First-principles data

Cr2MoW [Fm-3m, no. 225] was studied in r2SCAN meta-GGA, where its unsigned on-site spin magnetic moment (W, w/ SOC) equals 0.21 Bohr magnetons, its unsigned on-site spin magnetic moment (Mo, w/ SOC) equals 0.25 Bohr magnetons, its unsigned on-site spin magnetic moment (Cr, w/ SOC) equals 0.42 Bohr magnetons and its net spin moment μS from a spin-orbit calculation equals 0.27 μB per formula unit. Sn6Fe6Y [P6/mmm, no. 191] was studied in r2SCAN meta-GGA, where its unsigned on-site spin magnetic moment (Fe, w/ SOC) equals 2.73 Bohr magnetons. NiCoCr2Ta2 [Amm2, no. 38] was studied in r2SCAN meta-GGA, where its unsigned on-site spin magnetic moment (Co, w/ SOC) equals 1.28 Bohr magnetons, its unsigned on-site spin magnetic moment (Ni, w/ SOC) equals 0.15 Bohr magnetons and its net spin moment μS from a spin-orbit calculation equals 1.95 μB per formula unit. Within r2SCAN meta-GGA, Al5AuV6 [Immm, no. 71] is found to have an unsigned on-site spin magnetic moment (V, w/ SOC) of 1.75 Bohr magnetons.